When a 2D sheet of WSTe (two layers, turned 180°, S over W) is calculated with PBE+D3(BJ) (remark: doubtful), the electron affinity is 3.01 eV.